According to r2SCAN+rVV10, the cubic beryllium sulfide (110)/trigonal silica(10-10) interface, fit 3 has a shortest distance across of 1.48 Å.
According to r2SCAN+rVV10 with HSE06 band edges, cubic magnesium sulfide (100)/rhombohedral thallium bismuth sulfide (10-11), fit 2 has a valence offset (film less substrate) of -0.811 eV and a conduction offset (film less substrate) of 2.63 eV.
According to r2SCAN+rVV10 with HSE06 band edges, cubic beryllium telluride (110)/orthorhombic strontium hafnate (001) has a valence offset (film less substrate) of 3.30 eV and a conduction offset (film less substrate) of -0.0603 eV.
At the r2SCAN+rVV10 level, the monoclinic hafnium trisulfide (001)/cubic magnesium germanide (110) interface shows a work of separation of 0.778 J/m², a shortest distance across of 2.53 Å and an interface dipole of 1.17 eV.
According to r2SCAN+rVV10, Cu6InGe (space group Pmm2) has a bulk modulus of 141 GPa.
According to r2SCAN+rVV10 with HSE06 band edges, a silver(111)/Sn-terminated strontium stannate (010) stack has an electron barrier of 1.06 eV.
At the r²SCAN level, LiSnS2 (space group R-3m) shows a work of adhesion to MgO(001) by r2SCAN of 0.16 J/m² and an energy of the interface with MgO(001) by r2SCAN of 1.02 J/m².
At the a dielectric-dependent hybrid with spin–orbit coupling level, the interface of lanthanum yttrium oxide with lanthanum lutetium oxide, pseudomorphic on LaLuO3(001) (remark: this method failed a lab check: barrier for electrons) shows an electron barrier from the first layer into the second of 0.0682 eV.
According to r²SCAN, cobalt disilicide on a cadmium sulfide (0001) substrate has an interface energy of 1.51 J/m².
According to r2SCAN+rVV10, the cubic silver(110)/orthorhombic lanthanum rhodate (100) interface, fit 2 has a shortest distance across of 2.14 Å and an interface dipole of -0.110 eV.
At the r2SCAN+rVV10 level, the tetragonal CuBS2(110)/orthorhombic K2PtS2(001) interface shows a work of separation of 0.343 J/m², a shortest distance across of 3.06 Å and an interface dipole of 1.81 eV.
According to r2SCAN+rVV10 with HSE06 band edges, Pnma GeSe(100) on F-43m ScPdSb(110) has a valence offset (film less substrate) of -1.04 eV and a conduction offset (film less substrate) of -0.108 eV.